First-principles data

[r²SCAN] Mg2ScWS3O3 (P1, #1): V/N = 15.8 Å³ per atom
[PET-MAD-S 1.6 (machine-learned potential)] SrCaS2 (P4/mmm, #123), biaxially strained by -1.5% in the (001) plane: strain energy E_s = 5.189 meV/atom, half-trace of the in-plane stress tensor (compression negative) = -2.258 GPa